zinc-blende AsIn in #216, point defect H<sub>As</sub>, charge-neutral defect, H relaxed from the lattice site to an interstitial-like position next to a vacancy | DFT-HSE06 (remark: from a small supercell, whose images affect the defect strongly) | H–In distance for the 2 nearest In atoms among the neighbors of H and of its initial site: 2.04 Å | H–In bond-stretching force constant k (2 closest In among the neighbours of H and of its original site): 0.5 eV/Å² | interatomic distance between H and the 3rd through 4th nearest of the indium atoms neighboring it or its unrelaxed position: 3.37 Å | k<sub>stretch</sub>(H–In) for the 3rd–4th closest In to H among those adjacent to it or to its initial site: 0.0 eV/Å²